GaB2N2As [Fmm2] by TASK → calculated smallest direct gap 1.899 eV
InAl4As4Sb [I-4m2], +0.8% biaxial strain in the (001) plane by DFT-PBEsol → mean electron mass 0.09 electron masses